DFT results

formula; symmetry; system; method; remark; result
TiPtTe4; C2/m, no. 12; -; PBE+D3(BJ); -; "crystallographic density D_x 8.172 g/cm^3; average distance from each atom to its closest neighbor 2.726 Å; length of lattice vector a 13.52 Å; unit-cell edge length b 3.882 Å; unit-cell edge length c 6.707 Å; β (conventional cell) 119.6 deg"
1T-PtTe2; -; neutral H interstitial defect (H_i), supercell size: 27 atoms, chemical potential limit: Pt-rich; DFT (LDA); doubtful: it includes the strain energy of another functional's geometry; energy of formation 0.45 eV
Ge4Si; R-3m; Al substituting for Si, 1 in 14; DFT-r2SCAN; doubtful; energy of substitution 0.09 eV
HfTa4Nb2C7; R3m, no. 160; substitutional P impurity at the C site (PC) (site 2 of 7), 14.3% P doping; DFT-PBEsol; -; mean density of states in a window of roughly ±0.4 eV centred on E_F 0.381 states/eV per atom